DFT results

With PW91, we obtain for the (11-20) surface of CdZnSSe (space group R3m) (8.1 Å film) (remark: doubtful: it includes the strain energy of another functional's geometry) a surface energy σ of 0.31 J/m^2.
Calculations on the (112̄0) AgInTe₂ surface (space group R3m, rhombohedral) (6.6 Å thick film) with PBEsol yield a surface energy σ of 0.26 J/m^2.
Calculations on the (110) rock-salt NZr surface (19.3 Å thick film) with SevenNet-l3i5 (machine-learned potential) yield a surface energy σ of 2.25 J/m^2.
With EAM (force field), we obtain for the (001) surface of Ru (space group Fm-3m) (13.2 Å film) a surface energy σ of 2.87 J/m^2.
With r²SCAN, we obtain for the (112̄0) MoN₂Nb surface (space group P6̄m2, hexagonal) (5.8 Å thick film) a surface energy σ of 2.43 J/m^2.
With PET-OMat-S (machine-learned potential), we obtain for the (110) CoFe surface (space group Pm3̄m, cubic) (7.8 Å thick film) a surface energy σ of 2.32 J/m^2.
With BLYP, we obtain for the (110) body-centered cubic Li surface (7.3 Å thick film) a surface energy σ of 0.35 J/m^2.
Calculations on the (100) As₂NiTe₂Zn surface (space group Pmn2₁, orthorhombic) (4.3 Å thick film) with r²SCAN (remark: doubtful: it includes the strain energy of another functional's geometry) yield a surface energy σ of 0.31 J/m^2.
With LDA (VWN), we obtain for the (0001) GaRu₃ surface (space group P6₃/mmc, hexagonal) (4.3 Å thick film) (remark: doubtful: it includes the strain energy of another functional's geometry) a surface energy σ of 2.10 J/m^2.
Calculations on the (111) surface of Mn (space group Fm-3m) (18.2 Å film) with RPBE (remark: doubtful: it includes the strain energy of another functional's geometry) yield a surface energy σ of 2.57 J/m^2.
Calculations on the (112̄0) GeMgN₂ surface (space group P3m1, trigonal) (8.0 Å thick film) with PET-OMat-S (machine-learned potential) yield a surface energy σ of 1.10 J/m^2.
Calculations on the (100) surface of epsilon-Cu3Sn (space group Pmmn) (8.5 Å film) with LDA (VWN) (remark: doubtful: it includes the strain energy of another functional's geometry) yield a surface energy σ of 1.26 J/m^2.
With r²SCAN, we obtain for the (001) surface of rock-salt LaAs (space group Fm-3m) (6.1 Å film) a surface energy σ of 0.62 J/m^2.
Calculations on the (110) LaO surface (space group Fm3̄m, cubic) (10.8 Å thick film) with PBE+D3 (remark: doubtful: it includes the strain energy of another functional's geometry) yield a surface energy σ of 1.63 J/m^2.
With AM05, we obtain for the (112̄0) CdHg₂S₃ surface (space group P3m1, trigonal) (8.5 Å thick film) (remark: doubtful: it includes the strain energy of another functional's geometry) a surface energy σ of 0.21 J/m^2.
With PBEsol, we obtain for the (001) surface of NaLaO2 (space group I41/amd) (14.2 Å film) a surface energy σ of 0.51 J/m^2.
With PBEsol, we obtain for the (100) InN₆Sc₅ surface (space group C2/m, monoclinic) (4.8 Å thick film) a surface energy σ of 3.16 J/m^2.
Calculations on the (100) surface of bct Sn (space group I4/mmm) (9.9 Å film) with PET-OMAD-S (machine-learned potential) yield a surface energy σ of 0.51 J/m^2. Measurements on Sn (phase not stated) find a mean surface energy of 0.68 J/m² (at melting point).
With LDA, we obtain for the (110) B2 AgSc surface (space group Pm3̄m, cubic) (7.3 Å thick film) (remark: doubtful: it includes the strain energy of another functional's geometry) a surface energy σ of 1.35 J/m^2.
Calculations on the (110) surface of CuInTe2 (space group I-42d) (4.3 Å film) with LDA yield a surface energy σ of 0.42 J/m^2.
Calculations on the (100) NiPtSi₂Ti₂ surface (space group Pmn2₁, orthorhombic) (7.4 Å thick film) with PBEsol yield a surface energy σ of 2.67 J/m^2.
Calculations on the (110) AgPbSn surface (space group Fmmm, orthorhombic) (7.4 Å thick film) with PBEsol yield a surface energy σ of 0.62 J/m^2.
With SevenNet-l3i5 (machine-learned potential), we obtain for the (112̄0) GaLiTe₂ surface (space group R3m, rhombohedral) (15.4 Å thick film) a surface energy σ of 0.12 J/m^2.
Calculations on the (010) MoPt₂ surface (space group Immm, orthorhombic) (9.8 Å thick film) with EAM (force field) yield a surface energy σ of 2.18 J/m^2.